DFT results

- dehydrated amorphous SiO2 surface exposing strained silicon atoms and bearing 1.4 free OH groups per square nanometer, O atom (in C2H3O2; bonded to C, and to Si of the surface) of reacted acetic acid (split into C2H3O2 (on Si) and H (on O)), 0.69 nm⁻² coverage: PBEsol ΔSCF on r2SCAN+rVV10 geometries (remark: not checked against measurements; one small patch, and a learned potential made the glass; the surface is metastable, as it has a lower form; other products may be lower) O 1s core-electron binding energy shift (ΔCEBE) relative to O bound to C in an isolated AcOH molecule 0.91 eV